{"compound": "Ba2Hf3O9Sr", "space_group": "No. 123", "method": "PBE", "E_f [eV atom⁻¹]": -3.32}